Simulation summary

| crystal | system | functional | remark | log10 of the net rate per site in s⁻¹, ignoring competing reactions (150 °C) | log10 of the net rate per site in s⁻¹, ignoring competing reactions (250 °C) | log10 of the net rate per site in s⁻¹, ignoring competing reactions (350 °C) |
|---|---|---|---|---|---|---|
| amorphous SiO₂ with 4.1 OH per 100 Å² of surface | reaction O-H* + Hf(OtBu)4 → O-Hf(OtBu)3* + tBuOH (Hf(OtBu)4 = tetrakis(tert-butoxo)hafnium) at a full inhibitor layer of trimethoxy(propyl)silane (bound by Si(nPr)(OMe)3 + H* → SiC5H13O2* + CH4O; 2.8 per nm²), less one molecule per cell,, 1.45 nm² surface unit cell, gas-phase pressure of 10 Pa | transition-state theory on optB88-vdW//r²SCAN+rVV10 | not checked against measurements; crowded by its periodic images; one patch of a glass that a learned potential made; the slab has a lower form; with estimated vibrations | -12.1 | -11.5 | -11.1 |
| bare Ru(0001) surface | reaction RuO4 → RuO3* + O* at a full inhibitor layer of isopropanol (bound by iPrOH → C3H7O* + ½ H2; 3.8 per nm²), 1.57 nm² surface unit cell, gas-phase pressure of 10 Pa | transition-state theory on optB88-vdW//r²SCAN+rVV10 | not checked against measurements; an upper limit; the inhibitors move aside, over an unknown barrier; with estimated vibrations | 4.3 | 4.3 | 4.2 |
| amorphous Si3N4 with 4.3 NH2 and 4.3 NH per nm² | reaction N-H* + HfCp(OMe)3 → N-Hf(C5H5)(OMe)2* + MeOH (HfCp(OMe)3 = (cyclopentadienyl)trimethoxohafnium) at a full inhibitor layer of acetic acid (bound by AcOH + NH2* → C2H3O2* + NH3; 4.3 per nm²), less one molecule per cell,, 1.16 nm² cell, gas at 10 Pa | transition-state theory on HSE06-D3(BJ)//r²SCAN+rVV10 | not checked against measurements; its edge-sharing tetrahedra may be unusually reactive; one patch of a glass that a learned potential made; the slab has a lower form; with estimated vibrations | -7.0 | -6.9 | -6.8 |
| bare W(110) | reaction Mo(CO)6 → Mo(CO)5* + CO* at a full inhibitor layer of butyltrihydroxysilane (bound by Si(nBu)(OH)3 → SiC4H11O3* + ½ H2; 5.4 per nm²), less one molecule per cell,, 1.48 nm² cell, gas at 10 Pa | transition-state theory on optB88-vdW//r²SCAN+rVV10 | not checked against measurements; from a constrained structure, not a true saddle; other bonds change too; the inhibitors move aside, over an unknown barrier; the product can fall back, so it assumes a further step that takes 1 s; the reference layer relaxed to a lower form; with estimated vibrations | -28.4 | -26.0 | -24.3 |
| amorphous Al₂O₃ with 7.2 OH per 100 Å² of surface | reaction O-H* + Ru(tmm)(CO)3 → O-Ru(CO)3(tmm·H)* (Ru(tmm)(CO)3 = tricarbonyl(trimethylenemethane)ruthenium) at a full inhibitor layer of ethanol (bound by EtOH + OH* → C2H5O* + H2O; 5.4 per nm²), 1.11 nm² surface unit cell, gas-phase pressure of 10 Pa | transition-state theory on HSE06-D3(BJ)//r²SCAN+rVV10 | not checked against measurements; from a constrained structure, not a true saddle; one patch of a glass that a learned potential made; the final products' energy is unknown; the slab has a lower form; with estimated vibrations | -51.6 | -42.1 | -35.6 |